DFT results

formula; case; theory; remark; second-moment width √M2 of the full In, Ga and H ESR hyperfine envelope [mT]; overall ESR hyperfine broadening from In, Ga and H nuclei (standard deviation σ, single dominant nucleus excluded) [mT]; spin participation ratio (as a fraction of a cell of about 170 atoms)
reduced-density amorphous InGaZnO4 (ρ = 4.75 g cm⁻³); "O vacancy (charge +1; the missing O was bonded to 1 In, 1 Ga and 1 Zn; nearest metals In at 1.7 Å, Zn at 1.9 Å, Ga at 2.7 Å, Zn at 2.9 Å and Zn at 3.6 Å)"; r2SCAN meta-GGA; "not checked against measurements; a learned potential made the glass; this form is never the stable one in HSE06"; 218.4; 19.0; 0.048